Simulation summary

HSE run on Mn on Mo's site beside an adatom of H in free-standing monolayer 2H-MoSe2 finished: stable charge state at midgap Fermi level = 0.00 e, stable charge state, max. = 1 e, most negative stable charge state = -1 e
dielectric-dependent range-separated hybrid r2SCAN run on adsorbed Pt atom (Pt_ad) on free-standing monolayer 1T-PtS2 finished: stable charge state at midgap Fermi level = 0.00 e, stable charge state, max. = 1 e, most negative stable charge state = -1 e
dielectric-dependent range-separated hybrid r2SCAN run on Ni_W + H adatom pair in a suspended 2H-WSe2 monolayer finished: stable charge state at midgap Fermi level = 0.00 e, stable charge state, max. = 1 e, most negative stable charge state = -1 e
dielectric-dependent range-separated hybrid r2SCAN run on substitutional Se on one S site with an adjacent S vacancy on the opposite side of free-standing monolayer 2H-MoS2 finished: stable charge state at midgap Fermi level = 0.00 e, stable charge state, max. = 1 e, most negative stable charge state = -1 e